DFT results

Crystal  Symmetry  Case  Theory  Remark  Defect formation energy [eV]
LiCu3TiTe4  P-43m  neutral lithium antisite on the titanium site (Li_Ti), pure-element reservoirs, 36-atom supercell  HSE  doubtful: it includes the strain energy of another functional's geometry  3.22
Sr4CaAl9  R-3m  neutral oxygen interstitial (O_i), pure-element reservoirs, 28-atom supercell  MACE-MPA-0 (machine-learned potential)  -  -4.77
Cs2SrPb2Se4  C2/m  neutral selenium antisite on the lead site (Se_Pb), pure-element reservoirs, 27-atom supercell  r²SCAN  -  1.53
Si3CGe2  C2221  neutral C-on-Si antisite (next to 1 C), 24-atom cell, from the pure elements  LDA  doubtful: it includes the strain energy of another functional's geometry  2.92
Au4In4Sn3Sb  P1  neutral gold vacancy defect (v_Au) (next to 5 In and 3 Sn), pure-element reservoirs, 36-atom supercell  r2SCAN+SOC  doubtful: it includes the strain energy of another functional's geometry  1.06
Cd5Zn5S8Se2  Cm  neutral selenium vacancy defect (v_Se) (site 2 of 2), pure-element reservoirs, 40-atom supercell  r²SCAN  -  3.17
BaGaSbF  P4/nmm  neutral nitrogen interstitial (N_i), pure-element reservoirs, 32-atom supercell  r2SCAN+D3(BJ)-ATM  -  0.75
MgY2In9  P4/mmm  neutral In vacancy (site 1 of 4), 24-atom cell, from the pure elements  PET-MAD-S 1.6 (machine-learned potential)  -  0.46
Y2Cu3GaGe4  P-4m2  neutral germanium vacancy defect (v_Ge) (site 2 of 3), pure-element reservoirs, 30-atom supercell  MACE-MPA-0 (machine-learned potential)  -  0.82
Y2ZnGa3  P3m1  neutral yttrium vacancy defect (v_Y) (site 1 of 2), pure-element reservoirs, 24-atom supercell  r2SCAN+D3(BJ)  -  2.75
BaMgCu  P4/nmm  neutral magnesium vacancy defect (v_Mg), pure-element reservoirs, 24-atom supercell  HSE  doubtful: it includes the strain energy of another functional's geometry  0.98
V3Mo3Sn2  R32  neutral vanadium vacancy defect (Va_V), pure-element reservoirs, 32-atom supercell  HSE  doubtful: it includes the strain energy of another functional's geometry  2.93